{"formula": "C2(ads) → 2 C(ads) on Mo(111)", "xc": "harmonic transition-state theory on optB88-vdW//rev-vdW-DF2", "remark": "the same calculation in rev-vdW-DF2 missed its lab check on barriers", "log10 of the forward rate constant in s⁻¹ at 200 °C": -7.6, "log10 of the forward rate constant in s⁻¹ at 300 °C": -4.0, "log10 of the forward rate constant in s⁻¹ at 400 °C": -1.5, "300 °C reverse rate constant per site at unit coverages, log10(k/s⁻¹)": 2.4}
{"formula": "substitutional S on Al sites at the Σ3 (111)[11̄0] STGB in CsCl-structured RuAl", "case": "segregant areal density 6.49 nm^-2", "xc": "r2SCAN meta-GGA", "smallest distance between an sulfur atom and any ruthenium atom [angstrom]": 2.32, "Bader charge q_B of the S impurity [e]": -0.52, "expansion normal to the boundary relative to the clean boundary [angstrom]": 0.06}
{"formula": "product complex for the gas-phase protonolysis reaction RhCl(CO)₂ + HI → RhI(CO)₂ + HCl", "case": "singlet state", "xc": "PW6B95-D3(BJ)//ωB97X-D3(BJ)", "remark": "not checked against measurements", "ΔH_298 with respect to the isolated reactants [kJ/mol]": -101.9}
{"formula": "reaction [Zn(H₂O)₆]²⁺ + NH₃ ⇌ [Zn(NH₃)(H₂O)₅]²⁺ + H₂O in aqueous solution", "xc": "PBE0-D3(BJ)/SMD//B3LYP-D4 with 12 explicit outer waters", "remark": "the same calculation in ωB97M-V/SMD missed its lab check; the method's mean absolute error on like measurements is 2.2 log units", "log K for binding at 25 °C": 5.4}